Within DFT-LDA, In2Al2PAs3 (Cmmm, No. 65) (at 2 GPa) is found to have a density of states within about 0.2 eV of the Fermi level of 0.469 states/eV per atom.
Within TASK, SeBr3 (Cm, No. 8) (on the lattice of TeBr3) (remark: doubtful) is found to have a mean electron mass of 2.46 m_e.